An O atom (bonded to 2 In and 1 Ga; to 3 In and 1 Ga without the defect; 3.06 Å from the defect) at an O vacancy (charge 0; the missing O was bonded to 2 In and 1 Ga; nearest metals In at 1.7 Å, In at 1.8 Å, Ga at 2.2 Å, Ga at 2.9 Å and In at 3.4 Å) in low-density amorphous structure of InGaZnO4 at 5.24 grams per cubic centimetre was studied in r²SCAN (remark: not checked against measurements; a learned potential made the glass; with the core hole its sign may differ), where its initial-state O 1s binding energy relative to the average for oxygen in the defect-free film equals -0.16 eV and its O 1s binding energy shift in the initial-state approximation, relative to the same atom without the defect equals -0.47 eV.